DFT results

DFT (LDA) predicts that AcNiIrGa2 (P4/nmm) has a magnetization M of 0.00 Bohr magnetons per atom.
r2SCANh gives NaAcMg4Zn12N12 (P1) an enthalpy of formation of -0.33 eV per atom.
r2SCAN+rVV10 predicts that PtSiS (P213) has a modulus of elasticity in shear of 94 GPa and a Young's modulus E of 237 GPa.
DFT-r2SCAN gives Ca3GeSi2O9 (P-1) a volume of 13.6 Å³/atom.
a fit to the RPA's screening (on r2SCAN's bands) predicts that ordered In0.5Al0.5N (Pmc21) has a screening parameter μ of 1.37 Å⁻¹.
r2SCAN+rVV10 gives AgHIF (Cmc21) a magnetization M of 0.00 Bohr magnetons per atom.
DFT-HSE06 gives Gd8O11(O2) (P2/m) a computed electronic band gap of 5.06 eV.
DFT-r2SCAN predicts that BaRhPdInSn (P4/nmm) has a magnetization M of 0.00 Bohr magnetons per atom.
DFT-r2SCAN gives M'-type TmTaO4 a modulus of elasticity in shear of 77.7 GPa and a Young's modulus E of 200 GPa.
DFT-r2SCAN predicts that UScC2 (R-3m) has a bulk modulus B of 153 GPa.
DFT-r2SCAN gives Ir4Si5 (P21/m) a modulus of elasticity in shear of 108 GPa and a Young's modulus E of 277 GPa.
DFT-PBEsol gives the (221) facet of Si2ON2 (Cmc21) (remark: may be polar) a surface energy of 2.45 J m⁻².